Calculated properties

| compound | case | method | remark | result | experimental value |
|---|---|---|---|---|---|
| Ti₂Pd–Si(110) interface | - | r²SCAN | - | areal energy density of the interface 0.10 J/m^2 | - |
| PdS2 on WSe2 | - | HSE06 with r²SCAN's spin-orbit shift | - | computed band gap of WSe₂ 1.720 eV; computed band gap of PdS₂ 2.214 eV | - |
| ScB₁₂(100)/BiOF(001) interface | - | r²SCAN+rVV10 | this method failed a lab check: work of separation | work of separation W_sep 0.89 J/m^2 | - |
| interstitial H at the interface between SiO₂ and Si(110), modelled as abrupt | 2D concentration of 1.59×10¹⁴ atoms per cm² | r²SCAN | another sort of site lies lower; a nearly equal site gives another shift; an idealized interface; this method failed its lab check | ΔE_seg (bulk Si → interface) -0.22 eV | - |
| WN–CdS(0001) interface | - | r²SCAN | - | areal energy density of the interface -0.67 J/m^2 | - |
| Cu₃Sn(100)/Ca₅P₃O₁₂F(101̄1) interface | - | r²SCAN+rVV10 | - | smallest cross-interface atomic separation 1.98 Å; interface dipole barrier 1.10 eV | - |
| AgZn–Si(100) interface | - | r²SCAN | - | areal energy density of the interface 0.92 J/m^2 | - |
| hexagonal Si₃N₄(0001)/Pd(111) interface | - | r²SCAN+rVV10 | this method missed its lab check | film k-value (static, out-of-plane) 7.78 | - |
| R-3 ZnPtF6(01-12) on Cmcm MgTi2O5(110) | - | r²SCAN+rVV10 | - | work of separation W_sep 0.87 J/m^2; smallest cross-interface atomic separation 2.02 Å; interface dipole barrier 2.36 eV | - |
| a-Ta₀.₇Lu₀.₃O₂.₂/GaN heterojunction | - | dielectric-dependent PBE0 | a learned potential made the glass | computed dielectric film band gap (E_g) 5.658 eV | - |
| LaYO₃(110)/As₂Te₃(100) interface | - | r²SCAN+rVV10 | - | work of separation W_sep 0.62 J/m^2; smallest cross-interface atomic separation 1.76 Å; interface dipole barrier -1.11 eV | - |
| Cd–CdTe(110) interface | - | r²SCAN with HSE06 band edges | this method failed a lab check: a barrier's change between two contacts on one III–V crystal; this method failed a lab check: a barrier's change between two nitrides or other such compounds on Si or Ge | E_c − E_F at the interface 0.18 eV; E_F − E_v at the interface 1.06 eV | Cd on CdTe: Schottky barrier for holes 1.18 eV |
| KNbO₃/KₓAg₁₋ₓNbO₃ (x = 0.5), coherently strained to (001)-oriented K₀.₅Ag₀.₅NbO₃ | - | a dielectric-dependent hybrid + spin-orbit coupling | - | VBM of KNbO₃ relative to K₀.₅Ag₀.₅NbO₃ -0.275 eV; computed band gap of KNbO₃ 2.931 eV; computed band gap of K₀.₅Ag₀.₅NbO₃ 2.731 eV | - |
| P63/mmc Zr2InN(0001) on I41/amd ScVO4(101) | - | r²SCAN+rVV10 | this method failed a lab check: work of separation | work of separation W_sep 4.43 J/m^2 | - |
| I4/mmm Bi2O2Se(103) on Pnma Sb2Se3(101) | - | r²SCAN+rVV10 | - | work of separation W_sep 0.50 J/m^2; smallest cross-interface atomic separation 2.68 Å; interface dipole barrier -0.49 eV | - |
| 1T-TaSe₂–ML PdS₂ interface | - | r²SCAN+rVV10 with HSE06 band edges | this method failed a lab check: a barrier's change between two contacts, against spectra | E_c − E_F at the interface 1.067 eV; E_F − E_v at the interface 1.17 eV | - |
| Fm-3m ScSe(100) on Pnma NdScO3(001) | - | r²SCAN+rVV10 | this method failed a lab check: work of separation | work of separation W_sep 1.33 J/m^2 | - |
| Ni₃C(112̄3)/InNbO₄(010) interface | - | r²SCAN+rVV10 | this method failed a lab check: work of separation | work of separation W_sep 1.49 J/m^2 | - |
| WSTe/GaSe bilayer | - | r²SCAN+rVV10 | - | E_b 14.94 meV/Å^2; vdW gap width 3.686 Å; interfacial dipole step ΔV -0.069 eV | - |
| Al0.0625Ga0.9375As0.3125P0.6875/AlP on GaP(001) | - | HSE06 + spin-orbit coupling | - | CBM of AlP relative to Al₀.₀₆₂₅Ga₀.₉₃₇₅As₀.₃₁₂₅P₀.₆₈₇₅ -0.570 eV; VBM of Al₀.₀₆₂₅Ga₀.₉₃₇₅As₀.₃₁₂₅P₀.₆₈₇₅ relative to AlP 0.830 eV; computed band gap of Al₀.₀₆₂₅Ga₀.₉₃₇₅As₀.₃₁₂₅P₀.₆₈₇₅ 1.945 eV; computed band gap of AlP 2.204 eV | - |
| P-6m2 TaN(10-10) on P-6m2 InSe(0001) | - | r²SCAN+rVV10 | - | smallest cross-interface atomic separation 3.26 Å; interface dipole barrier 0.02 eV | - |
| KN₃(100)/SrZn₂P₂(0001) interface | - | r²SCAN+rVV10 | - | work of separation W_sep 0.47 J/m^2; smallest cross-interface atomic separation 2.21 Å; interface dipole barrier -1.38 eV | - |
| Pt₂Si(112)/Y₂Ti₂O₇(110) interface | - | r²SCAN+rVV10 | - | smallest cross-interface atomic separation 1.72 Å; interface dipole barrier 2.11 eV | - |
| W₃Al/a-ZrO₂ gate stack | - | r²SCAN | a learned potential made the glass; this method failed a lab check: effective work function on HfO₂ | effective work function (EWF) 3.969 eV | - |